Calculated properties

KNaLaNbO₅ (P4/nmm, no. 129); DFT-r2SCAN; electron effective mass 0.97 m_e
C₉H₂₁ClF₃N₃Si (R3c, no. 161); r²SCAN+rVV10; electron effective mass 2.10 m_e
BaAg₂Se₂ (I4₁/amd, no. 141); r²SCAN+rVV10; electron effective mass 0.43 m_e
KMnSb (P4/nmm, no. 129); r²SCAN+rVV10; electron effective mass 1.40 m_e
K₂TlIrBr₆ (R3̄, no. 148); r²SCAN+rVV10; electron effective mass 0.59 m_e
Sr2FeO3Br (P4/nmm); r²SCAN+U+rVV10; electron effective mass 31.00 m_e
Ag2NiI4 (Fmm2); r²SCAN+U+rVV10; electron effective mass 20.00 m_e
KPbSbBr₆ (P3̄1c, no. 163); r²SCAN+rVV10; electron effective mass 0.74 m_e
RbIF₈ (P4/nmm, no. 129); DFT-r2SCAN; electron effective mass 1.20 m_e
MnInPaO6 (P312); r²SCAN+U; electron effective mass 11.00 m_e
RbKHg₂Br₆ (R3, no. 146); r²SCAN+rVV10; electron effective mass 0.35 m_e
C₁₃H₂₁BrN₂O (P1̄, no. 2); r²SCAN+rVV10; electron effective mass 7.00 m_e
Li₃Pu₂TiS₆ (C2/m, no. 12); DFT-r2SCAN; electron effective mass 0.82 m_e
MnO(OH) (Pnma, no. 62); r²SCAN+U; electron effective mass 2.40 m_e
K₂LaUTe₄ (P2/m, no. 10); r²SCAN+rVV10; electron effective mass 0.52 m_e
Ba₂PbThO₆ (P2₁/c, no. 14); DFT-r2SCAN; electron effective mass 0.56 m_e